{"formula": "orthorhombic Ga3AlBAs5", "sg": "Imm2, no. 44", "case": "tin on the aluminum site (SnAl), 1 in every 5 substituted", "xc": "DFT (r2SCAN)", "substitution energy [eV]": 1.90}
{"formula": "MgCdTe2", "sg": "Cm", "case": "Zn substituting for Cd (site 1 of 2), 1 in 12", "xc": "r2SCAN+rVV10", "remark": "doubtful: it includes the strain energy of another functional's geometry", "substitution energy [eV]": 0.06}
{"formula": "Nb5Si3", "sg": "P63/mcm", "case": "W substituting for Si, 1 in 12", "xc": "hybrid DFT (HSE06)", "substitution energy [eV]": 3.10}
{"formula": "hexagonal BaIr2In9", "sg": "P6/mmm, no. 191", "case": "ruthenium on the iridium site (RuIr), 1 in every 4 substituted", "xc": "hybrid DFT (HSE06)", "remark": "doubtful: it includes the strain energy of another functional's geometry", "substitution energy [eV]": 0.35}
{"formula": "Sc6ZnTe2", "sg": "P-62m", "case": "Y substituting for Sc (12-fold site), 1 in 18", "xc": "hybrid DFT (HSE06)", "substitution energy [eV]": 0.31}
{"formula": "PbO2", "sg": "Pnma", "case": "Pt substituting for Pb, 1 in 8", "xc": "DFT (LDA)", "remark": "doubtful: it includes the strain energy of another functional's geometry", "substitution energy [eV]": 0.67}
{"formula": "Sr2CoPdN", "sg": "P4/mmm", "case": "Ba substituting for Sr, 1 in 12", "xc": "hybrid DFT (HSE06)", "substitution energy [eV]": 0.25}
{"formula": "orthorhombic Zr5Si3", "sg": "Fmmm, no. 69", "case": "aluminum on the silicon site (AlSi) (9-fold site), 1 in every 12 substituted", "xc": "MS1", "remark": "doubtful: it includes the strain energy of another functional's geometry", "substitution energy [eV]": 1.21}